Crystal & Symmetry & System & Theory & Remark & Result \\
\hline
GaN & - & Be–F defect pair (Be_Ga–F_N), charge -1, C1 but nearly Cs symmetry, local vibrational mode: the 3rd highest of 4, in a phonon gap & r2SCAN meta-GGA & its lab check passed, but had no case like this & harmonic vibrational frequency 467 cm^-1; harmonic frequency ω with nitrogen-15 substituted for one nitrogen-14 atom at a distance of 1.83 Å from the defect's beryllium 463 cm^-1 \\
amorphous InGaZnO4 surface model (OH coverage = 6.9 nm⁻²) & - & band of the torsion of OH bonded to Ga (one mode per cell) at the reacting site before the step O-H* + SiH3(NiPr2) → O-SiH3* + HNiPr2, 1.2 nm² cell & rev-vdW-DF2 & such values missed their lab check in r2SCAN+rVV10; one small patch, and a learned potential made the glass & harmonic frequency 299 cm^-1 \\
amorphous HfO2 with 6.7 OH per nm² & - & band of the antisymmetric Hf-O stretch of OH bonded to two Hf (one mode per cell) at the reacting site before the step O-H* + O-HfCl3* → (O)2HfCl2* + HCl (earlier: HfCl4 binds at O-H and loses Cl as HCl), 1.2 nm² cell & rev-vdW-DF2 & such values missed their lab check in r2SCAN+rVV10; one small patch, and a learned potential made the glass & harmonic frequency 500 cm^-1 \\
bare iridium (111) substrate & - & band of the antisymmetric C-H stretch of CH3 bonded to Al and Ir (the higher in wavenumber of 2 such; one mode per cell) at the reacting site before the step Cl* + AlMe2* → AlMe2Cl (earlier: AlMe2Cl monomer dissociates at its bond to Cl), 1.0 nm² cell & rev-vdW-DF2 & such values missed their lab check in r2SCAN+rVV10 & harmonic frequency 2968 cm^-1 \\
hydroxylated (101) face of α-cristobalite SiO2 with 4.9 OH nm⁻² present as single silanols & - & band of the bend of OH bonded to Si (mixed with the Si-O stretch of OH bonded to Si; the higher in wavenumber of 2 such; one mode per cell) at the reacting site before the step O-HfCl3* + HCOOH → O-HfCl2(O2CH)* + HCl (earlier: HfCl4 binds at O-H and loses Cl as HCl), 1.6 nm² cell & r²SCAN+rVV10 & such values missed their lab check in r2SCAN+rVV10 & harmonic frequency 912 cm^-1 \\
Ge & - & P–Sn defect pair (P_Ge–Sn_Ge), at the measured lattice, charge +1, C3v symmetry, local vibrational mode: the 2nd highest of 2 & RPBE & - & harmonic frequency calculated in the 64-atom host supercell with one k-point 341 cm^-1 \\
Si(110) with adsorbed H covering the rest of the surface & - & band of the Si-H stretch of SiH bonded to Ge and two Si (one mode per cell) beside the reacting site before the step SiHCl3(g) → SiHCl2* + Cl* (at two bonded surface atoms (bare Ge and bare Ge)), 1.3 nm² cell & r²SCAN+rVV10 & - & harmonic frequency 2130 cm^-1; anharmonic vibrational frequency in the Morse approximation 2049 cm^-1; harmonic frequency with H replaced by D 1532 cm^-1 \\
InP & - & P–P defect pair (P_In–P_In), charge -2, C1 symmetry, local vibrational mode: the highest of 10 found about its light atoms, shared by the defect's P and P & RPBE at r²SCAN's lattice & further local modes may be missing & harmonic frequency calculated in the 64-atom host supercell with one k-point 484 cm^-1 \\
monoclinic ZrO2 & P21/c & Nb on Zr's site next to interstitial H, charge +1, C1 symmetry, local vibrational mode: the 2nd highest of 2, a bend or wag of H across its bond to O & HSE06 at r²SCAN's lattice & - & harmonic vibrational frequency 980 cm^-1 \\
4H-SiC(0001), with one OH on each top Si atom & - & band of the O-H stretch of weakly hydrogen-bonded OH bonded to Si (one mode per cell) at the reacting site after the step O-H* + Hf(NMe2)4 → O-Hf(NMe2)3* + HNMe2, 1.0 nm² cell & r²SCAN+rVV10 & an idealized termination; the product may have lower forms & harmonic frequency 3702 cm^-1; harmonic frequency with H replaced by D 2693 cm^-1 \\
bare ruthenium (0001) substrate & - & band of the bend of CH bonded to two C and two Ru (the 3rd highest in wavenumber of 3 such; 2 modes per cell) at the reacting site after the step RuCp2 → C10H9Ru* + H* (RuCp2 dissociates at a C-H bond of a ring), 1.0 nm² cell & r²SCAN+rVV10 & such values missed their lab check in r2SCAN+rVV10; the product may have lower forms & harmonic band position averaged over modes with intensities as weights 748 cm^-1; harmonic frequency with H replaced by D 555 cm^-1 \\
β-Si3N4(0001) covered with NH2 (6.0 nm⁻²) and NH (6.0 nm⁻²) & - & band of the rock of NH2 bonded to Si (2 modes per cell) at the reacting site before the step N-HfCl(NH2)2* + NH3 → N-Hf(NH2)3* + HCl (earlier: HfCl4 binds at N-H and loses Cl as HCl, then NH3 replaces the grafted group's Cl with NH2, releasing HCl (twice)), 1.5 nm² cell & rev-vdW-DF2 & such values missed their lab check in r2SCAN+rVV10 & harmonic band position averaged over modes with intensities as weights 895 cm^-1 \\
MgO & - & substitutional C on the O site, charge +4, C3v symmetry, local vibrational mode: the highest of 2 & HSE06 at r²SCAN's lattice & its lab check passed, but had no case like this & harmonic vibrational frequency 996 cm^-1 \\
wurtzite BeO & P63mc, hexagonal & B–B defect pair (B_Be–B_Be), charge -2, C1 symmetry, local vibrational mode: the 2nd highest of 2 & HSE06 at r²SCAN's lattice & its lab check passed, but had no case like this & harmonic vibrational frequency 1222 cm^-1 \\
ZrSiO4 & I41/amd & interstitial H next to interstitial H, charge 0, C2 symmetry, local vibrational mode: the highest of 2, mainly a stretch of H-H & PBEsol at r²SCAN's lattice & - & harmonic vibrational frequency 4112 cm^-1 \\
alpha-Al2O3 & R-3c, rhombohedral & C–Cl defect pair (C_Al–Cl_O), charge +1, C1 symmetry, local vibrational mode: the 2nd highest of 3 & RPBE at r²SCAN's lattice & its lab check passed, but had no case like this & harmonic vibrational frequency 992 cm^-1 \\